Computed values

WMn2Si (space group Fm-3m), (110)-oriented surface, thickness t = 8.1 Å by WC -> DOS near EF (about ±0.2 eV) 0.950 states/eV per atom, spin polarization P close to the Fermi level -25.54 %, maximum spin magnetic moment on a single atom 1.531 Bohr magnetons
RuIr4 (space group I4/m), (100)-oriented surface, thickness t = 12.1 Å by MGGAC -> DOS near EF (about ±0.2 eV) 1.060 states/eV per atom
GaAl2N2P (space group P3m1), neutral point defect V(N) (next to 1 Al and 3 Ga), 24-atom simulation cell by DFT-LDA -> DOS near EF (about ±0.4 eV) 0.170 states/eV per atom
MoTaS4 (space group P-6m2), point defect P(S) (next to 3 Mo), 1 out of 16 by rev-vdW-DF2 -> DOS near EF (about ±0.4 eV) 0.485 states/eV per atom
VRuMo2O10 (space group P4), neutral point defect v(O) (next to 1 V), 28-atom cell, chemical potentials of the pure elements by HSE (remark: doubtful: it includes the strain energy of another functional's geometry) -> defect formation energy 2.41 eV
Cd3Zn5S5Se3 (space group Cm), As substituting for Se (next to 2 Cd and 2 Zn), 1 in 6 by N12 (remark: doubtful: it includes the strain energy of another functional's geometry) -> substitution energy 1.91 eV
Ba4Sc2TaSnO12 (space group I4/mmm) by WC (remark: doubtful: it includes the strain energy of another functional's geometry) -> Ba2ScSnO6–Ba2ScTaO6 mixing energy (P4/mmm endmembers as reference) -19.62 meV atom⁻¹
ZrW2MoSe3S5 (space group Pm) by r2SCAN+D3(BJ) -> reflectance R at λ = 589 nm 33.87 %, index of refraction at 589 nm 3.667, index of refraction at 193 nm 2.013, 193 nm extinction coefficient 2.197
Sr2TiPd3As4 (space group P-4m2), point defect Ba(Sr), 10% Ba substitution by HSE12s -> DOS near EF (about ±0.4 eV) 0.295 states/eV per atom
Pt2Pd7 (space group P-31m), (11-20) surface, 4.8 Å film by r²SCAN -> mean nearest-neighbour distance 2.559 Å, film thickness (nucleus to nucleus) 3.119 Å, shortest interatomic contact 2.526 Å
FrLuS2 (space group R-3m), (11-20)-oriented surface, thickness t = 6.0 Å by HSE -> theoretical lowest direct band-gap energy E_dir 2.577 eV
RhPt2Zn4 (space group I4/mmm) by HISS (remark: doubtful: it relaxed to a cell whose proportions differ from the given one's by over 8%) -> DOS near EF (about ±0.4 eV) 0.239 states/eV per atom
Sn2Pt3S3Se7 (space group P3m1), neutral point defect V(Se) (site 3 of 7), 45-atom cell, chemical potentials of the pure elements by PET-MAD-S 1.6 (machine-learned potential) (remark: doubtful: it includes the strain energy of another functional's geometry) -> defect formation energy 1.35 eV
SrSiO3 (space group Pm-3m), H substituting for O, 1 in 24 by DFT-LDA (remark: doubtful: it includes the strain energy of another functional's geometry) -> substitution energy 6.15 eV
Pt5Cu3 (space group R-3m), neutral point defect V(Pt) (site 1 of 3), 32-atom simulation cell by GGA-PBEsol -> DOS near EF (about ±0.4 eV) 0.797 states/eV per atom
FePt2Ga (space group I4/mmm), (100)-oriented surface, thickness t = 5.8 Å by HSE (remark: doubtful: the cells may be in different spin or electronic states, so their differences needn't come from the stated change) -> magnetic moment 0.97 Bohr magnetons per atom
Mg4Ru2IrAu (space group C2/m) by optB88-vdW (remark: doubtful: the average over energy may be far from the value at the Fermi level itself, and can even change the other way) -> DOS near EF (about ±0.4 eV) 0.975 states/eV per atom
GeSi3 (space group Pmm2), neutral point defect V(Si) (next to 2 Ge and 2 Si), 32-atom simulation cell by mBJ (remark: doubtful: the moment doesn't fit the electron count, so bands are partly filled on this k-mesh) -> cell spin magnetic moment 0.630 Bohr magnetons, maximum spin magnetic moment on a single atom 0.197 Bohr magnetons
Zr3InC (space group C2/m), (110)-oriented surface, thickness t = 8.4 Å by GGA-PBEsol -> electron work function 3.48 eV
Hf2Sn2S5Se3 (space group Pm) by mBEEF -> theoretical largest energy gap near the Fermi level 0.979 eV, theoretical occupied-unoccupied gap 0.979 eV
Ag4AuSn (space group C2/m) by r²SCAN -> reflectance R at λ = 589 nm 73.93 %, index of refraction at 589 nm 1.556, 589 nm extinction coefficient 4.165, index of refraction at 193 nm 1.135, 193 nm extinction coefficient 1.468
Zr2S (space group P63/mmc), point defect Hf(Zr), 1 out of 16 by r2SCAN+SOC -> DOS near EF (about ±0.4 eV) 0.471 states/eV per atom
Ge7Si5C2 (space group R3m), neutral point defect V(Ge) (site 7 of 7), 42-atom simulation cell by r²SCAN -> maximum atomic displacement in the host lattice 0.530 Å
hexagonal TaB2, point defect Al(Ta), 5.56% Al substitution by r²SCAN -> lattice parameter a 3.079 Å, unit cell dimension c 3.319 Å, ⟨d⟩ from the doped site to its 12 NNs 2.399 Å, lattice volume change on a per-atom basis -0.343 %
LuYO4 (space group Cm), (010)-oriented surface, thickness t = 7.3 Å by GGA-PBEsol -> valence band maximum below the vacuum level 4.24 eV
AgFe2GaTe4 (space group I-42m), point defect Cu(Fe), 1 out of 8 by HSE (remark: doubtful: the k-mesh, or the interpolation on it, may be too coarse) -> cell spin magnetic moment 3.002 Bohr magnetons
MnTe2 (space group P-3m1), sheet, 3 layers by rVV10 -> DOS near EF (about ±0.2 eV) 0.613 states/eV per atom, spin polarization P close to the Fermi level 9.04 %, maximum spin magnetic moment on a single atom 3.197 Bohr magnetons, magnetocrystalline anisotropy energy per unit film area (positive for an easy axis) 6.826 mJ/m², orbital moment of the most magnetic element 0.074 Bohr magnetons
InHS (space group P-1), point defect Sb(S), 1 out of 8 by r2SCAN+D4 -> substitution energy 2.60 eV
MnCoPd6 (space group P4/mmm), neutral point defect V(Pd) (next to 4 Co and 8 Pd), 32-atom cell, chemical potentials of the pure elements by SevenNet-l3i5 (machine-learned potential) -> defect formation energy 1.28 eV
HfPd6Zn5 (space group Cmmm), (010) surface, 18.1 Å film by vdW-DF3-opt1 -> electron work function 4.69 eV
LaZrSbO6 (space group P312), (11-20)-oriented surface, thickness t = 10.8 Å by r2SCAN+D3(BJ)-ATM -> theoretical band-gap energy 3.40 eV
Cu2AlBSe4 (space group I-4) by r²SCAN -> mh* (harmonic average over directions) 0.496 m_0